DFT results

Formula  Case  Method  Remark  Result
clean W(110)  H2 adsorbed on a full inhibitor layer of ethanethiol (bound by EtSH → C2H5S* + ½ H2; 6.1 per nm²), 1.48 nm² periodic slab, gas held at 10 Pa  transition-state theory on optB88-vdW//r²SCAN+rVV10  r2SCAN+rVV10 missed its lab check on layers' densities and losses  log10(equilibrium coverage) of the molecularly adsorbed species at 250 °C, as a fraction of sites and with reactions neglected -6.0
non-crystalline Al2O3 with 7.2 surface OH groups per square nanometer  trimethylindium adsorbed on a full inhibitor layer of (dimethylamino)trimethylsilane (bound by SiMe3(NMe2) + H* → SiC3H9* + C2H7N; 2.7 per nm²), 1.11 nm² periodic slab, gas held at 10 Pa  transition-state theory on optB88-vdW//r²SCAN+rVV10  not checked against measurements; one patch of a glass that a learned potential made; the slab has a lower form; with estimated vibrations  log10(equilibrium coverage) of the molecularly adsorbed species at 250 °C, as a fraction of sites and with reactions neglected -5.1
dimerized Si(100)-(2×1) slab bearing one NH2 per dimer along one side of the row and one H per dimer along the other  MoOCl4 adsorbed, 1.18 nm² periodic slab, gas held at 10 Pa  transition-state theory on optB88-vdW//r²SCAN+rVV10  not checked against measurements; an electron probably moves on adsorption  log10(equilibrium coverage) of the molecularly adsorbed species at 250 °C, as a fraction of sites and with reactions neglected -0.1
non-crystalline SiO2 with 4.1 surface OH groups per square nanometer  bis(hexafluoroacetylacetonato)copper adsorbed on a full inhibitor layer of (dimethylamino)trimethylsilane (bound by SiMe3(NMe2) + H* → SiC3H9* + C2H7N; 2.8 per nm²), less one molecule per cell,, 1.45 nm² periodic slab, gas held at 10 Pa  transition-state theory on ωB97M-V//r²SCAN+rVV10  not checked against measurements; one patch of a glass that a learned potential made; the slab has a lower form; with estimated vibrations  log10(equilibrium coverage) of the molecularly adsorbed species at 250 °C, as a fraction of sites and with reactions neglected -5.7
bare Pt(111)  tetrakis(dimethylamido)hafnium adsorbed on a full inhibitor layer of butylphosphonic acid (bound by BuPO3H2 → PC4H10O3* + ½ H2; 4.8 per nm²), less one molecule per cell,, 1.67 nm² cell, gas at 10 Pa  transition-state theory on rev-vdW-DF2//r²SCAN+rVV10  not checked against measurements; the reference layer relaxed to a lower form; with estimated vibrations  log10(equilibrium coverage) of the molecularly adsorbed species at 250 °C, as a fraction of sites and with reactions neglected -7.3
bare Ru(0001)  dimethylbis(methylcyclopentadienyl)hafnium adsorbed on a full inhibitor layer of aniline (bound by aniline → C6H6N* + ½ H2; 1.9 per nm²), less one molecule per cell,, 1.57 nm² cell, gas at 10 Pa  transition-state theory on optB88-vdW//r²SCAN+rVV10  not checked against measurements; with estimated vibrations  log10(equilibrium coverage) of the molecularly adsorbed species at 250 °C, as a fraction of sites and with reactions neglected -0.2
amorphous HfO2 with 6.7 OH per nm², carrying the product of WCl5 → WCl4* + Cl*  H2 adsorbed, 1.19 nm² cell, gas at 10 Pa  transition-state theory on r²SCAN+rVV10  not checked against measurements; one patch of a glass that a learned potential made  log10(equilibrium coverage) of the molecularly adsorbed species at 250 °C, as a fraction of sites and with reactions neglected -8.2
clean Cu(111)  bis(2,4-dimethylpentadienyl)ruthenium adsorbed on a full inhibitor layer of aniline (bound by aniline → C6H6N* + ½ H2; 5.4 per nm²), 1.48 nm² periodic slab, gas held at 10 Pa  transition-state theory on r²SCAN+rVV10  not checked against measurements; with estimated vibrations  log10(equilibrium coverage) of the molecularly adsorbed species at 250 °C, as a fraction of sites and with reactions neglected -10.9
(0001) surface of β-Si3N4 with 6.0 OH and 6.0 NH groups per square nanometre  bis(ethylbenzene)molybdenum adsorbed, 1.50 nm² periodic slab, gas held at 10 Pa  transition-state theory on rev-vdW-DF2//r²SCAN+rVV10  not checked against measurements; the slab has a lower form  log10(equilibrium coverage) of the molecularly adsorbed species at 250 °C, as a fraction of sites and with reactions neglected -7.6
bare TiSi2(001) in the C54 phase  H2O adsorbed on a full inhibitor layer of pyridine (bound by pyridine → C5H4N* + H*; 3.8 per nm²), 1.57 nm² periodic slab, gas held at 10 Pa  transition-state theory on r²SCAN+rVV10  this method missed its lab check on layers' densities and losses; the slab has a lower form  log10(equilibrium coverage) of the molecularly adsorbed species at 250 °C, as a fraction of sites and with reactions neglected -8.3
hydroxylated monoclinic ZrO2(-111), with 4.5 bridging OH per nm², carrying the product of Ru(dmbd)(CO)3 → Ru(dmbd)(CO)2* + CO  H2 adsorbed, 1.33 nm² periodic slab, gas held at 10 Pa  transition-state theory on rev-vdW-DF2//r²SCAN+rVV10  not checked against measurements  log10(equilibrium coverage) of the molecularly adsorbed species at 250 °C, as a fraction of sites and with reactions neglected -8.2
native cobalt oxide, modelled as wurtzite CoO(0001) with 5.7 bridging OH/nm²  ethanol adsorbed, 1.40 nm² periodic slab, gas held at 10 Pa  transition-state theory on optB88-vdW//r²SCAN+rVV10  not checked against measurements; includes a rearrangement of the surface; this method nearly closes the oxide's gap  log10(equilibrium coverage) of the molecularly adsorbed species at 250 °C, as a fraction of sites and with reactions neglected -1.4
bare Ir(111)  bis(ethylcyclopentadienyl)ruthenium adsorbed on a full inhibitor layer of (dimethylamino)trimethylsilane (bound by SiMe3(NMe2) → SiC5H14N* + ½ H2; 1.9 per nm²), less one molecule per cell,, 1.59 nm² cell, gas at 10 Pa  transition-state theory on optB88-vdW//r²SCAN+rVV10  not checked against measurements; with estimated vibrations  log10(equilibrium coverage) of the molecularly adsorbed species at 250 °C, as a fraction of sites and with reactions neglected -1.4
clean Rh(111)  RuO4 adsorbed, 0.99 nm² periodic slab, gas held at 10 Pa  transition-state theory on r²SCAN+rVV10  a bond of the adsorbed molecule is much longer than in the gas; r2SCAN+rVV10's magnetism here may be an artefact  log10(equilibrium coverage) of the molecularly adsorbed species at 250 °C, as a fraction of sites and with reactions neglected 0.0
amorphous MoO3 with 4.1 OH per nm² (a model of molybdenum's native oxide), carrying the product of Ru(cymene)(chd) → Ru(cymene)* + chd  H2 adsorbed, 1.46 nm² periodic slab, gas held at 10 Pa  transition-state theory on HSE06-D3(BJ)//r²SCAN+rVV10  not checked against measurements; includes a rearrangement of the surface; one patch of a glass that a learned potential made; the precursor's own reaction is doubtful  log10(equilibrium coverage) of the molecularly adsorbed species at 250 °C, as a fraction of sites and with reactions neglected -4.0
TiN(100) (clean surface)  RuO4 adsorbed on a full inhibitor layer of butyltrihydroxysilane (bound by Si(nBu)(OH)3 → SiC4H11O3* + ½ H2; 5.6 per nm²), 1.78 nm² periodic slab, gas held at 10 Pa  transition-state theory on r²SCAN+rVV10  not checked against measurements; with estimated vibrations  log10(equilibrium coverage) of the molecularly adsorbed species at 250 °C, as a fraction of sites and with reactions neglected -6.1
NiAl(110) (clean surface)  HfCl4 adsorbed on a full inhibitor layer of butanethiol (bound by BuSH → C4H9S* + ½ H2; 6.5 per nm²), 0.92 nm² periodic slab, gas held at 10 Pa  transition-state theory on r²SCAN+rVV10  not checked against measurements; with estimated vibrations  log10(equilibrium coverage) of the molecularly adsorbed species at 250 °C, as a fraction of sites and with reactions neglected -10.3
a-Ta2O5 at 4.7 OH nm⁻² with surface-bound O-MoO2(acac)* from the MoO2(acac)2 + O-H* ligand-exchange step with Hacac elimination  H2 adsorbed, 1.27 nm² periodic slab, gas held at 10 Pa  transition-state theory on ωB97M-V//r²SCAN+rVV10  not checked against measurements; one patch of a glass that a learned potential made; the precursor's own reaction is doubtful; the reference surface relaxed to a lower form; the slab has a lower form  log10(equilibrium coverage) of the molecularly adsorbed species at 250 °C, as a fraction of sites and with reactions neglected -7.6
amorphous WO3 with 4.1 OH/nm² (model of the native oxide on W)  MoCl5 adsorbed on a full inhibitor layer of ethanol (bound by EtOH + OH* → C2H5O* + H2O; 3.4 per nm²), less one molecule per cell,, 1.46 nm² periodic slab, gas held at 10 Pa  transition-state theory on optB88-vdW//r²SCAN+rVV10  not checked against measurements; one patch of a glass that a learned potential made; with estimated vibrations  log10(equilibrium coverage) of the molecularly adsorbed species at 400 °C, as a fraction of sites and with reactions neglected -5.8
bare WC(0001) with W termination  HfCl4 adsorbed on a full inhibitor layer of aniline (bound by aniline → C6H6N* + ½ H2; 3.4 per nm²), 0.88 nm² periodic slab, gas held at 10 Pa  transition-state theory on optB88-vdW//r²SCAN+rVV10  not checked against measurements; the layer has a lower form; with estimated vibrations  log10(equilibrium coverage) of the molecularly adsorbed species at 250 °C, as a fraction of sites and with reactions neglected -4.9